Calculated properties

compound & space group & system & measured & functional & remark & result \\
\hline
MgTe & P63/mmc & - & MgTe (phase not stated): cohesive energy = 571 kJ/mol (heats of formation); MgTe (wurtzite, P63mc): density = 3.86 g/cm³ (calculated density) & r2SCAN+rVV10 & - & mass density 4.85 g cm⁻³; atomisation energy per atom 3.14 eV/atom \\
Hf6C2N5 & C2/m & (001) surface plane & - & r²SCAN & - & vacuum work function 7.3 eV \\
BiGaTeO6 & P312 & (2-1-12) surface & - & r²SCAN & - & surface energy γ 1.0 J m⁻² \\
CoGaSn intermetallic & R-3m & - & - & r²SCAN & - & bulk modulus 117 GPa \\
SrB2C2 & I4/mcm & (001) surface plane & - & r²SCAN & may be polar & surface energy γ 1.7 J m⁻² \\
yttrium hafnium gallium nitride Y4Hf6Ga2N5 & C2/m & (001) surface plane & - & GGA-PBEsol & - & vacuum work function 3.1 eV \\
LuZr2NiPt2Sn2Bi & C2221 & - & - & HSE06 with spin-orbit coupling & - & calculated energy band gap 0.7 eV \\
magnesium scandium indium sulfide Mg4Sc5In3S16 & R-3m & - & - & HSE & - & calculated energy band gap 2.9 eV \\
Al7As3P2S3 & Pmc2_1 & (010) surface plane & - & r2SCAN+rVV10 & - & surface energy γ 0.8 J m⁻² \\
Sc3GeN2 & P6_3/mmc & - & - & r²SCAN & - & ΔE_f -1.7 eV/atom \\
tin monosulfide (SnS) & P6_3mc & - & SnS (gamma): bulk modulus = 86 GPa & r2SCAN+rVV10 & - & bulk modulus 22 GPa \\
cesium magnesium phosphide CsMg4P3 & P4/mmm & - & - & r2SCAN+rVV10 & - & mass density 2.70 g cm⁻³; E_compound − E_competing phases -1 meV atom⁻¹; atomisation energy per atom 3.15 eV/atom \\